DFT results

Compound; Symmetry; Functional; Result; lab value
CsRbLiAlH₆; P3m1; PET-MAD-S 1.6 (machine-learned potential); "Hill shear modulus 11.96 GPa; E_Hill 29.13 GPa; highest Γ-point phonon frequency of the simulation cell 1477 cm-1; energy of mixing ΔE_mix (reference states: Rb₂LiAlH₆ and Cs₂LiAlH₆, both in space group P-3m1) 3.966 meV/atom; Voigt-Reuss-Hill Poisson ratio ν_VRH 0.218; longitudinal wave velocity of the polycrystalline aggregate 3.464 km/s"; -
CaLaAg₂As₂; P-3m1; PET-OMat-S (machine-learned potential); "Hill shear modulus 28.94 GPa; E_Hill 74.52 GPa; stiffness matrix element C11 119.9 GPa; stiffness matrix element C12 55.54 GPa; stiffness matrix element C13 38.03 GPa; stiffness matrix element C33 61.54 GPa"; -
Ga₃AlPBi₃; Amm2; PET-OMat-S (machine-learned potential); "Hill shear modulus 21.57 GPa; E_Hill 54.91 GPa; Voigt-Reuss-Hill Poisson ratio ν_VRH 0.273; longitudinal wave velocity of the polycrystalline aggregate 3.357 km/s; transverse sound velocity vt of the polycrystalline aggregate 1.877 km/s; θD from elastic constants 199.5 K"; -
InAl₂P₂Sb; Imm2; PET-OMAD-S (machine-learned potential); "Hill shear modulus 29.88 GPa; E_Hill 77.68 GPa; Voigt-Reuss-Hill Poisson ratio ν_VRH 0.300; Vickers hardness predicted by an empirical model 4.511 GPa; longitudinal wave velocity of the polycrystalline aggregate 5.111 km/s; transverse sound velocity vt of the polycrystalline aggregate 2.732 km/s"; -
MgLa₂HfO₆; C2/m; MACE-MPA-0 (machine-learned potential); "Hill shear modulus 67.18 GPa; E_Hill 172.5 GPa; Voigt-Reuss-Hill Poisson ratio ν_VRH 0.284; longitudinal wave velocity of the polycrystalline aggregate 5.574 km/s; transverse sound velocity vt of the polycrystalline aggregate 3.063 km/s; θD from elastic constants 428.3 K"; -
zinc-blende cadmium(II) sulfide; -; DFT (PBEsol); "Hill shear modulus 17.68 GPa; E_Hill 48.42 GPa; stiffness matrix element C11 74.73 GPa; stiffness matrix element C12 55.50 GPa; stiffness matrix element C44 26.56 GPa"; CdS (hexagonal, P63mc): shear modulus 15 GPa (polycrystal, 293 K), Young's modulus 42 GPa (polycrystal, 293 K)
TaNb₃As₂P₂; Cm; PET-MAD-S 1.6 (machine-learned potential); "Hill shear modulus 95.09 GPa; E_Hill 238.3 GPa; highest Γ-point phonon frequency of the simulation cell 376.9 cm-1; energy of mixing ΔE_mix (reference states: Nb₂AsP and Ta₂AsP, both in space group Cm) -0.519 meV/atom; Voigt-Reuss-Hill Poisson ratio ν_VRH 0.253; longitudinal wave velocity of the polycrystalline aggregate 5.874 km/s"; -
Sc₃PtO; Pm-3m; MACE-MPA-0 (machine-learned potential); "Hill shear modulus 51.86 GPa; E_Hill 135.1 GPa; stiffness matrix element C11 165.9 GPa; stiffness matrix element C12 87.89 GPa; stiffness matrix element C44 62.74 GPa; Voigt-Reuss-Hill Poisson ratio ν_VRH 0.302"; -